Calculations on an O atom (bonded to 1 In and 2 Ga; 3.79 Å from the defect) at interstitial H (charge -1; as a hydroxyl; nearest metals Ga at 2.4 Å, Zn at 2.5 Å, In at 3.1 Å, Ga at 3.4 Å and Zn at 3.6 Å) in amorphous InGaZnO4 of low density (5.53 g/cm³) with HSE06 on r2SCAN geometries (remark: such values missed their lab check; a learned potential made the glass; metals trap two of the electrons, and in HSE06 such forms are almost never as stable as charge +1; includes a lasting rearrangement of the glass) yield a ¹⁷O NMR quadrupolar coupling parameter C_Q of 5.43 MHz.